We ran a mean-field microkinetic model on rev-vdW-DF2 (worse than guessing on published processes) on thermal atomic layer deposition of W on W(110) from WBr5 and Zn(C2H5)2, with WBr5 dosed first (doses: 10 Pa for 2 s then 100 Pa for 10 s, with 5 s purges) (remark: this model missed its lab check; no growth of W, with solid C favoured; that may be false, as this functional puts deposition too far uphill) and found that its net W growth per cycle (100 °C) is 0.00 atoms/nm², its net W growth per cycle (200 °C) is 0.00 atoms/nm², its net W growth per cycle (300 °C) is 0.00 atoms/nm² and its net W growth per cycle (400 °C) is 0.00 atoms/nm².